Simulation summary

Q: What does r2SCAN+SOC give for L12 VPd3 (remark: not the ground state; doubtful)?
A: The total magnetic moment per atom is 0.33 Bohr magnetons per atom.

Q: What does PBEsol give for PbB2GeO6 [R-3]?
A: The lowest zone-center optical phonon frequency (negative if imaginary) is 88.45 1/cm, the ε_∞ (isotropic average) is 4.101, the zero-frequency electronic refractive index (directional average) is 2.025 and the refractive index difference n_e − n_o is -0.084.